According to GW (G0W0@PBE), rocksalt MgSe (Fm-3m, no. 225) (+1.8% shear strain between [110] and [001]) has a computed smallest direct gap of 3.787 eV. Measurements on unstrained MgSe (zinc blende, F-43m) find a band gap of 4.05 eV (300 K). According to r²SCAN, zinc oxide (ZnO) (+1% biaxial strain in the (0001) plane) has a computed smallest direct gap of 1.230 eV. Experiment gives unstrained ZnO (adamantine, P63mc) a band gap of 3.3 eV (300 K). According to HSE, lutetium thallium selenide (LuTlSe2) (R-3m, no. 166) has a computed smallest direct gap of 2.517 eV. At the r²SCAN+D3(BJ) level, wurtzite AlN (P63mc) (+3% uniaxial strain along [1-100], other dimensions held) shows a computed smallest direct gap of 4.545 eV. Measurements on unstrained AlN (2H, P63mc) find a band gap of 6.05 eV (direct).